Calculated properties

Task: estimate the MGGAC result for In2SnGeGa2Se6 (space group Amm2, #38) (+2.25% biaxial strain in the (001) plane).
Answer: DOS within ~0.4 eV of EF 0.361 states/eV per atom

Q: What does rVV10 give for C10H6As4O4 (space group Fmmm, #69) (-1.2% biaxial strain in the (001) plane)?
A: The calculated band-gap energy is 0.00 eV.

Q: What does B3LYP give for PbCd3S4 (space group Pm, #6)?
A: The calculated direct gap Eg,dir is 2.879 eV and the median energy of optical excitations is 6.352 eV.

Q: What does PET-OMat-S (machine-learned potential) give for Zn2P2O7 (space group P21/c)?
A: The lowest ω_opt(Γ) (< 0 if imaginary) is 70.49 cm⁻¹.

Task: estimate the r²SCAN+D3(BJ) result for Y5NbZn6 (space group Immm, #71) (remark: doubtful: it includes the strain energy of another functional's geometry).
Answer: E_f -0.28 eV/atom

Task: estimate the PBEsol result for Cs2NaNbOF5 (space group I4mm, #107) (+1% uniaxial strain along [110]).
Answer: atomic volume 16.9 Å³ per atom

Q: What does PBEsol give for ThCu2As2 (space group P-3m1, #164)?
A: The atomic volume is 19.3 Å³ per atom.

Task: estimate the r2SCAN result for matlockite-type GdOCl.
Answer: atomic volume 17.4 Å³ per atom

Task: estimate the rev-vdW-DF2 result for V3TeSe (space group Cmcm, #63) (remark: doubtful).
Answer: DOS within ~0.2 eV of EF 0.799 states/eV per atom

Q: What does PBEsol give for Ba2CoPO6 (space group Fm-3m, #225) (spins alternating (111) planes)?
A: The DOS within ~0.4 eV of EF is 0.426 states/eV per atom, the largest local spin magnetic moment μ_spin is 2.735 μB and the energy relative to the ferromagnetically initialized state is 4.91 meV per Co atom.

Q: What does PBEsol give for InAl3BN5 (space group Cm, #8)?
A: The me* is 0.32 m₀.

Q: What does PBEsol give for K5HF4 (space group R-3m, #166)?
A: The atomic volume is 19.2 Å³ per atom.

Task: estimate the r²SCAN-L result for MgHgZn2Te4 (space group Ama2) (remark: doubtful: it includes the strain energy of another functional's geometry).
Answer: relative energy vs. I-42m ordering 3.511 meV atom⁻¹

Q: What does HSE06 give for Sr2CoO2ClI (space group I4mm, #107)?
A: The net magnetization is 0.43 μ_B/atom.

Q: What does r2SCAN give for VCu5 (space group Cmmm, #65)?
A: The net magnetization is 0.45 μ_B/atom.

Task: estimate the MACE-MPA-0 (machine-learned potential) result for PdAuAgIn (space group F-43m, #216).
Answer: E_f -0.23 eV/atom